1. 1T-PdSe2 (space group P-3m1), pressure: 2 GPa: DFT (LDA) N(E) within ~0.2 eV of E_F 0.414 states/eV per atom, average Fermi velocity 5.797 10⁵ m/s
2. Au2PdZn (space group P4/mmm): DFT-PBEsol N(E) within ~0.2 eV of E_F 0.318 states/eV per atom, G_VRH 34.93 GPa, Hill Young's modulus E_H 98.01 GPa, C11 192.5 GPa, C12 148.2 GPa, C13 162.6 GPa
3. Ta-V-Ga compound TaVGa2 (space group Amm2), under biaxial strain of +1.6% in the (001) plane, other dimensions fixed: hybrid DFT (HSE06) N(E) within ~0.2 eV of E_F 0.222 states/eV per atom, average Fermi velocity 3.852 10⁵ m/s, strain energy per atom 9.281 meV per atom, mean in-plane stress σ_∥ (positive = tensile) 5.822 GPa
4. β-Br3Ti (space group P63/mcm), pressure: 3 GPa: optB86b-vdW (remark: doubtful: the average over energy may be far from the value at the Fermi level itself, and can even change the other way) N(E) within ~0.2 eV of E_F 0.792 states/eV per atom